DFT results

Calculations on a B dopant on a N site (BN) (next to 3 Hf and 3 Ti) in Ti2HfN3 [P-3m1] (1 in 12) with PBE yield a density of states N(E) averaged over approximately EF ± 0.4 eV of 0.369 states/eV per atom.
Calculations on a Sc dopant on a Hf site (ScHf) in AgHf2 [I4/mmm] (5.56% Sc) with r2SCAN yield a density of states N(E) averaged over approximately EF ± 0.4 eV of 0.432 states/eV per atom.
With PBEsol, we obtain for a neutral Au vacancy defect (VAu) (site 2 of 3) in Sn6CuAu5 [P-3m1] (36-atom cell) a density of states N(E) averaged over approximately EF ± 0.4 eV of 0.346 states/eV per atom.
Calculations on a neutral Zn-on-Ag antisite defect (ZnAg) in ZnAg3 [Pm-3m] (32-atom cell) with revPBE+D3(BJ) yield a density of states N(E) averaged over approximately EF ± 0.4 eV of 0.274 states/eV per atom.
With AM05, we obtain for SnMgSb2 [R3m] a density of states N(E) averaged over approximately EF ± 0.4 eV of 0.211 states/eV per atom.
Calculations on a Cu dopant on a Ni site (CuNi) in Ni2FeMn [P4/mmm] (25% Cu) with PBE (remark: doubtful) yield a density of states N(E) averaged over approximately EF ± 0.4 eV of 0.903 states/eV per atom, a DOS spin polarization near EF of -35.37 % and a total spin magnetic moment of the cell of 14.29 μ_B.
With PBE, we obtain for Ir2RuWO8 [Cmmm] a density of states N(E) averaged over approximately EF ± 0.4 eV of 0.398 states/eV per atom.
With PBEsol, we obtain for AlCd2AgTe4 [Pmm2] a density of states N(E) averaged over approximately EF ± 0.4 eV of 0.044 states/eV per atom.